Calculated properties

Si(100)-(2×1) with 0.5 ML NH2 and 0.5 ML H (one of each on every dimer, NH2 all on one side of the row), loss peak (mostly the antisymmetric N-H stretch of NH2 bonded to Si) in the infrared difference spectrum (after less before, reacting groups only, field normal to the surface, 20 cm-1 line width) of the step N-H* + MoO2Cl2 → N-MoO2Cl* + HCl, cell area 1.2 nm²
functional: r²SCAN+rVV10
remark: the product may have lower forms
harm. freq.: 3566 1/cm

amorphous SiO2 with 4.1 OH per nm², band of the Si-H stretch of SiH bonded to Cl and two O (one mode per cell) at the reacting site after the step O-SiHCl2* + H2O → O-SiHCl(OH)* + HCl (earlier: SiHCl3 binds at O-H and loses Cl as HCl), 1.5 nm² cell
functional: r²SCAN+rVV10
remark: such values missed their lab check in r2SCAN+rVV10; one small patch, and a learned potential made the glass; the product may have lower forms
harm. freq.: 2315 1/cm
ν_anh (Morse estimate): 2240 1/cm
harmonic frequency of the deuterated isotopologue (D replacing H): 1667 1/cm